{"compound": "Hf2ZrS4Te2", "space_group": "P3m1", "method": "vdW-DF3-opt1", "cell volume per atom [Å³ per atom]": 24.2}
{"compound": "LiFeHfZrO6", "space_group": "R3, rhombohedral", "method": "DFT (PBEsol)", "heat of formation [eV atom⁻¹]": -2.69}
{"compound": "Y2Mn3CoPb4", "space_group": "P-4m2, tetragonal", "method": "PBEsol+DMFT", "remark": "not the ground state", "largest lasting magnetic moment of any d shell in the paramagnetic regime [μB]": 3.729, "instantaneous d-shell moment (maximum over sites) [μB]": 3.833}
{"compound": "PdNiSn", "space_group": "P-62m, hexagonal", "method": "r2SCAN+rVV10", "remark": "doubtful", "DOS within ~0.2 eV of EF [states/eV per atom]": 0.351}
{"compound": "Ga2AlAs3", "space_group": "Cmc2_1, orthorhombic", "system": "Cmc21 atomic arrangement with 33% mixed pairs", "method": "r2SCAN meta-GGA", "reciprocal of the direction-averaged inverse hole effective mass [m0]": 0.204}
{"compound": "antiperovskite Ca3SnO", "space_group": "Pm-3m, cubic", "method": "r2SCAN meta-GGA", "K0 [GPa]": 61}
{"compound": "LuScGe2O7", "space_group": "C2", "method": "r2SCAN meta-GGA", "calculated Eg [eV]": 4.66}
{"compound": "Sc3Ru2Ga", "space_group": "P4/mmm, tetragonal", "method": "r2SCAN+D3(BJ)-ATM", "heat of formation [eV atom⁻¹]": -0.71}